DFT results

| formula | space group | case | functional | surface energy σ [J m⁻²] |
|---|---|---|---|---|
| tetragonal MgHfPt5 | P4/mmm | (113) face | r2SCAN | 1.54 |